Task: estimate the PBE result for rhombohedral TiBiLa₂O₆ (space group R3) (remark: doubtful).
Answer: atomic volume 17 Å3/atom

Q: What does HSE06@PBE give for Zn2HfSnO6 (space group R3) (+1.6% biaxial strain in the (10-10) plane)?
A: The calculated VBM–CBM gap is 4.1 eV.

Task: estimate the PBE result for K2NiF4-type Rb2MgF4 (space group I4/mmm) (remark: doubtful).
Answer: harmonic average of the effective mass of holes over crystal directions 4.088 m₀

Q: What does MACE-MPA-0 (machine-learned potential) give for rhombohedral SrSc₂SnO₆ (space group R32)?
A: The atomic volume is 13 Å3/atom.

Q: What does PBEsol give for Nb2NiCo3 (space group P63/mmc)?
A: The DOS near E_F (about ±0.4 eV) is 1.487 states/eV per atom.

Task: estimate the PBE result for cubic LiPdIn₂ (space group Fm3̄m).
Answer: bulk modulus B_0 68 GPa

Q: What does PBEsol give for RhPtAl2 (space group P4/mmm) (-2.25% biaxial strain in the (001) plane)?
A: The atomic volume is 14 Å3/atom.

Q: What does r2SCAN give for ZrTiV4Si12 (space group P2) (+0.75% shear strain between [100] and [010])?
A: The DOS near E_F (about ±0.4 eV) is 0.335 states/eV per atom, the E_strained − E_unstrained is 0.292 meV per atom and the shearing stress (τ) is 0.936 GPa.

Task: estimate the PET-OMat-S (machine-learned potential) result for monoclinic Ta₃Ru₃P₂ (space group Pm) (remark: doubtful: it relaxed to a cell whose proportions differ from the given one's by over 8%).
Answer: enthalpy of formation -0.3 eV per atom

Task: estimate the PBE result for monoclinic SrMn₂O₄ (space group C2/c).
Answer: harmonic average of the effective mass of holes over crystal directions 2.229 m₀ and largest on-site spin moment 3.478 μ_B

Q: What does LDA give for YCu (space group Pm-3m) (at 4 GPa)?
A: The atomic volume is 19 Å3/atom.

Q: What does PET-OMAD-S (machine-learned potential) give for tetragonal NaZnSb (space group P4/nmm)?
A: The enthalpy of formation is -0.3 eV per atom.